DFT (r2SCAN) gives an O atom (bonded to 1 Ga and 2 Zn at 1.86 to 1.94 Å) in low-density amorphous structure of InGaZnO₄ at 4.75 grams per cubic centimetre (sample 5, generated by quenching, no defect introduced) (remark: such values missed their lab check; a learned potential made the glass) a quadrupole coupling C_Q of ¹⁷O of 3.35 MHz and a field-gradient asymmetry η of 0.43.